GdAlO₃ perovskite (space group Pnma, No. 62) by r²SCAN -> energy above hull 0.0 meV/atom, cohesive energy 6.81 eV/atom, density 7.44 g/cm³; vs experiment: density = 7.44 g/cm³ (perovskite)